DFT results

r2SCAN with semicore states run on amorphous In-Ga-Zn-O (In:Ga:Zn = 10:1:1), O atom (bonded to 4 In at 2.15 to 2.32 Å), pristine structure from quench run 3 (remark: such values missed their lab check; a learned potential made the glass) finished: NQCC C_Q for ¹⁷O = -2.74 MHz
LAK on r2SCAN geometries run on amorphous InGaZnO4, O atom (bonded to 2 In and 2 Zn; 3.96 Å from the defect) at an O vacancy (charge 0; the missing O was bonded to 1 In and 3 Zn; nearest metals In at 1.5 Å, Zn at 2.0 Å, Zn at 2.1 Å, Zn at 2.2 Å and Ga at 3.9 Å) (remark: such values missed their lab check; a learned potential made the glass) finished: NQCC C_Q for ¹⁷O = 2.98 MHz
r2SCAN run on amorphous gallium-zinc oxide (1:1 Ga:Zn), O atom (bonded to 2 Ga and 1 Zn; 2.76 Å from the defect) at interstitial H (charge -1; as H on metal; nearest metals Zn at 1.7 Å, Zn at 1.9 Å, Ga at 2.4 Å, Ga at 3.2 Å and Zn at 3.3 Å) (remark: such values missed their lab check; a learned potential made the glass; usually not the lowest form at this charge) finished: NQCC C_Q for ¹⁷O = 4.90 MHz, electric-field-gradient (EFG) asymmetry η = 0.72
HSE06 on r2SCAN geometries run on amorphous In-Ga-Zn-O (In:Ga:Zn = 1:3:2), O atom (bonded to 2 Ga and 1 Zn; 3.10 Å from the defect) at an O vacancy (charge +2; the missing O was bonded to 1 In, 1 Ga and 2 Zn; nearest metals In at 2.4 Å, Zn at 2.5 Å, Zn at 2.8 Å, Ga at 3.0 Å and Ga at 3.3 Å) (remark: such values missed their lab check; a learned potential made the glass) finished: NQCC C_Q for ¹⁷O = 5.14 MHz
HSE06 on r2SCAN geometries run on amorphous In-Ga-Zn-O (In:Ga:Zn = 5:1:3), O atom (bonded to 4 In; 3.46 Å from the defect) at interstitial H (charge +1; as a hydroxyl; nearest metals Zn at 2.4 Å, In at 2.6 Å, Ga at 2.6 Å, In at 2.8 Å and In at 3.1 Å) (remark: such values missed their lab check; a learned potential made the glass) finished: NQCC C_Q for ¹⁷O = 2.65 MHz
r2SCAN run on amorphous In-Ga-Zn-O (In:Ga:Zn = 1:2:1), O atom (bonded to 2 Ga and 1 Zn; 3.13 Å from the defect) at interstitial H (charge -1; as a hydroxyl; nearest metals Zn at 2.4 Å, Ga at 2.5 Å, Zn at 2.6 Å, Ga at 2.7 Å and Zn at 2.7 Å) (remark: such values missed their lab check; a learned potential made the glass; it may ionize in a larger cell; metals trap two of the electrons, and in HSE06 such forms are almost never as stable as charge +1) finished: NQCC C_Q for ¹⁷O = 4.97 MHz, electric-field-gradient (EFG) asymmetry η = 0.59
HSE06 on r2SCAN geometries run on amorphous In-Ga-Zn-O (In:Ga:Zn = 4:1:1), O atom (bonded to 1 In and 2 Ga at 1.88 to 2.13 Å), pristine structure from quench run 2 (remark: such values missed their lab check; a learned potential made the glass) finished: NQCC C_Q for ¹⁷O = 6.12 MHz
HSE06 on r2SCAN geometries run on amorphous In-Ga oxide (In:Ga = 1:5), O atom (bonded to 2 Ga; to 3 Ga without the defect; 2.11 Å from the defect) at an O vacancy holding one H (charge +1; as H on metal; the missing O was bonded to 3 Ga; nearest metals Ga at 2.0 Å, Ga at 2.2 Å, Ga at 2.7 Å, Ga at 3.0 Å and Ga at 3.3 Å) (remark: such values missed their lab check; a learned potential made the glass; includes a lasting rearrangement of the glass; the sign means little, as η is near 1) finished: NQCC C_Q for ¹⁷O = 4.70 MHz